Computed values

With DFT-r2SCAN, we obtain for PbMgCd2Zn2Se6 (Cm) a Γ-point frequency of the computational cell's topmost phonon branch of 297.4 cm^-1.